1. C15 ZrMo2, neutral Zr vacancy defect, 24-atom cell: DFT-LDA D(E) averaged from about 0.4 eV below to about 0.4 eV above EF 0.850 states/eV per atom
2. CoZnTe2 (10-10) surface (P-3m1, No. 164), 3.6 Å film: DFT (PBEsol) mean distance to the closest neighbouring atom 2.556 Å, separation of the film's two opposite outermost atomic planes 2.537 Å, shortest nearest-neighbor distance 2.549 Å